Computed values

Q: What does PBEsol on HSE06 geometries give for Ti(Al)–Zn(Al) in AlN (charge -1, spin 1/2, about Cs symmetry, nucleus: Al with 4 N at 1.85 to 1.90 Å, 3.19 Å from the atom with the most spin, mean of 2 alike) (remark: the sign means little, as η is near 1)?
A: The quadrupole coupling eQVzz/h of ²⁷Al is 2.16 MHz.

Task: estimate the r2SCAN on HSE06 geometries result for Cl(O)–Zn(Al) in sapphire (Al₂O₃) (charge +1, spin 1/2, about C1 symmetry, nucleus: Al with 6 O at 1.85 to 1.96 Å, 1.96 Å from the atom with the most spin).
Answer: quadrupole coupling eQVzz/h of ²⁷Al 4.04 MHz and net spin on the atom (in its Voronoi cell) -0.005 electrons